When W₆AlGe (space group #200) is calculated with DFT (PBE), the E_f is 0.03 eV/atom.
We ran r2SCAN meta-GGA on cubic perovskite KMgBr₃ and found that its density is 3.37 g/cm^3.
When Mg2CoFe3O6 (space group C2/m) is calculated with r2SCAN+U, the E_f is -1.93 eV/atom.
As measured, Fe2O3 (R-3c) has a smallest direct gap of 2.58 eV (corundum, photoelectrochemical spectral response). We ran r2SCAN+U+rVV10 on α-Fe₂O₃ (space group #167) and found that its calculated smallest valence-to-conduction band separation at the same k-point is 2.46 eV.